According to r2SCAN+rVV10//rev-vdW-DF2, the reaction Ni(iPr-amd)2* + H* → Ni(iPr-amd)* + HiPr-amd* on Al/Ni-terminated NiAl(110) (HiPr-amd: N,N'-diisopropylacetamidine, iPr-amd: N,N'-diisopropylacetamidinate) (remark: this method puts whole depositions too far uphill) has a reaction energy at infinite separation of the adsorbed species of -0.97 eV.